Simulation summary

formula	space group	theory	result
Y12Co6Al	Im-3, No. 204	DFT-r2SCAN	Y 4d orbital occupancy per atom 2.1; centre of gravity of the occupied Y 4d states with respect to the Fermi energy -1.44 eV; Co 3d orbital occupancy per atom 7.9; centre of gravity of the occupied Co 3d states with respect to the Fermi energy -1.80 eV; Al 3p orbital occupancy per atom 2.7; centre of gravity of the occupied Al 3p states with respect to the Fermi energy -1.29 eV
C16H16BFeP	P-1, No. 2	r2SCAN+rVV10 shifted to the HSE06 gap	principal refractive index at 589 nm (14° from b) 1.73; index of refraction at 589 nm for light polarized 43° from the c-axis 1.86; real part of the refractive index at 589 nm with the electric field 37° off the a axis 1.93
CePtGe	Pmmn	DFT-r2SCAN	Ce 5d orbital occupancy per atom 2.2; centre of gravity of the occupied Ce 5d states with respect to the Fermi energy -2.94 eV; Ce 4f orbital occupancy per atom 1.2; centre of gravity of the occupied Ce 4f states with respect to the Fermi energy -0.40 eV; Pt 5d orbital occupancy per atom 8.9; centre of gravity of the occupied Pt 5d states with respect to the Fermi energy -3.57 eV
HfZrCCl2	P3m1, No. 156	DFT-HSE06	calculated E_g 0.00 eV
KCeAgTe3	P2_1/m, No. 11	r2SCAN with spin–orbit coupling	VB spin splitting 0.00 meV; valence-band spin-splitting coefficient α 0.00 eV Å; conduction-electron spin splitting 0.00 meV; spin-splitting parameter α of the conduction band 0.00 eV Å
LaMgZn17	R3m, No. 160	DFT-r2SCAN	average atomic basin volume of lanthanum from Bader analysis 21.6 Å³; average atomic basin volume of magnesium from Bader analysis 7.7 Å³; average atomic basin volume of zinc from Bader analysis 16.0 Å³
Rb2TlAg2Br7	I4/mmm, No. 139	r2SCAN+rVV10	formation energy per atom -1.01 eV per atom
Ti11Co4Ga9	Cmmm, No. 65	DFT-r2SCAN	average partial charge on titanium by Bader partitioning 1.15 e; average partial charge on cobalt by Bader partitioning -1.30 e; average partial charge on gallium by Bader partitioning -0.83 e